DFT results

We ran r2SCAN meta-GGA on SmCu₄Ag (space group #216) and found that its modulus of rigidity (G) is 40 GPa and its Young's modulus E is 107 GPa.
When La5BiAs4 (space group R-3m) is calculated with r2SCAN+rVV10, the modulus of rigidity (G) is 40 GPa and the Young's modulus E is 100 GPa.